{"compound": "tetragonal YPt2Cu2", "space_group": "I4/mmm", "method": "r2SCAN+SOC", "electronic density of states near the Fermi level (within about 0.2 eV) [states/eV per atom]": 0.327}
{"compound": "Y3AuAl3Ge2", "space_group": "P-62m", "system": "(10-10) surface, 18.1 Å film", "method": "r2SCAN+SOC", "remark": "doubtful: it includes the strain energy of another functional's geometry", "specific surface energy [J/m^2]": 1.01}
{"compound": "orthorhombic Cr3PtAu4", "space_group": "Cmmm", "method": "PET-OMat-S (machine-learned potential)", "remark": "not the ground state", "VRH shear modulus G [GPa]": 43.70, "E_Hill [GPa]": 118.3, "highest Gamma-point phonon wavenumber of the calculated cell [cm⁻¹]": 219.0, "formation energy referenced to the Cmmm phases of Cr3Pt5 and Cr3Au5 [meV/atom]": 30.45, "Poisson's ratio (Voigt–Reuss–Hill average)": 0.353, "longitudinal wave velocity of the polycrystalline aggregate [km s⁻¹]": 3.691}
{"compound": "tetragonal KLiZnTe2", "space_group": "I-4m2", "system": "(100) facet, 13.0 Å thick layer", "method": "PBEsol", "electron affinity (EA) [eV]": 2.97}